DFT (r2SCAN) run on 4H-SiC (P63mc), interstitial N next to interstitial N, 4H polytype, charge -2, Cs symmetry, atom: one of the defect's two N, with 1 C and 2 Si as neighbours (remark: further local modes may be missing) finished: single-atom (Einstein) wavenumber (stiffest axis, with all other atoms held) = 1091 cm-1, single-atom (Einstein) wavenumber (middle axis, with all other atoms held) = 788 cm-1, single-atom (Einstein) wavenumber (softest axis, with all other atoms held) = 317 cm-1
DFT (r2SCAN) run on monoclinic HfO₂ (P2₁/c), Bᵢ, charge -1, C1 symmetry, atom: the defect's B, with 1 O and 3 Hf as neighbours finished: single-atom (Einstein) wavenumber (stiffest axis, with all other atoms held) = 887 cm-1, single-atom (Einstein) wavenumber (middle axis, with all other atoms held) = 632 cm-1, single-atom (Einstein) wavenumber (softest axis, with all other atoms held) = 391 cm-1